First-principles data

Crystal & Symmetry & Case & Method & Mean radial displacement of the defect's first coordination shell (positive outward) [Å] & Largest host-atom relaxation distance [Å] \\
\hline
hexagonal Ni₆In₂SnSb & P-6m2, No. 187 & Sb_In× defect, 30-atom supercell & r2SCAN & -0.061 & 0.094 \\
rhombohedral Ta₂PdC & R-3m, No. 166 & V_C× defect, 28-atom supercell & r2SCAN & -0.025 & 0.040 \\
monoclinic Au₅Ag₂Cu & C2/m, No. 12 & V_Au× defect (next to 8 Au and 4 Cu), 32-atom supercell & r2SCAN & -0.065 & 0.107 \\
TiSn4Se10 & P-3m1 & neutral Se vacancy (site 5 of 5), 45-atom cell & r2SCAN+D3(BJ) & 0.055 & 0.588 \\
monoclinic Ta₃Nb₈ & C2/m, No. 12 & V_Nb× defect (next to 4 Nb and 4 Ta), 33-atom supercell & r2SCAN & -0.103 & 0.150 \\
tetragonal ScPt₂Zn & I4/mmm, No. 139 & V_Sc× defect, 32-atom supercell & r2SCAN & -0.072 & 0.166 \\
monoclinic ordered PtS₁.₅Se₀.₅ & Pm, No. 6 & V_S× defect (site 2 of 3), 24-atom supercell & r2SCAN+D3(BJ) & -0.022 & 0.096 \\
tetragonal Cr₈Co & I4/mmm, No. 139 & V_Cr× defect (next to 2 Co and 6 Cr), 27-atom supercell & PBEsol & -0.014 & 0.026 \\
Co6NiSi7 & C2/m & neutral Co vacancy (site 1 of 3), 28-atom cell & PBEsol & -0.065 & 0.101 \\
tetragonal Ca₂Ni₃AlSi₄ & P-4m2, No. 115 & V_Si× defect (site 3 of 3), 30-atom supercell & r2SCAN & -0.018 & 0.448 \\
tetragonal Au₇GaSn₂Sb₂ & I4/mmm, No. 139 & Ga_Au× defect (10-fold site), 24-atom supercell & r2SCAN & 0.013 & 0.597 \\
tetragonal Cs₂CuAuCl₂Br₄ & I4/mmm, No. 139 & V_Br× defect, 30-atom supercell & r2SCAN & 0.034 & 0.380 \\
trigonal BeCdSSe & P3m1, No. 156 & V_S× defect, 36-atom supercell & r2SCAN & 0.111 & 1.161 \\
AgCuPS4 & I-4 & neutral Ag vacancy, 35-atom cell & r2SCAN & -0.173 & 0.204 \\
hexagonal CaHg₂ & P6/mmm, No. 191 & V_Hg× defect, 36-atom supercell & r2SCAN & -0.186 & 0.186 \\
orthorhombic ordered GaAs₀.₇₅Sb₀.₂₅ & Pmm2, No. 25 & V_As× defect (site 1 of 2), 32-atom supercell & r2SCAN & -0.207 & 0.814 \\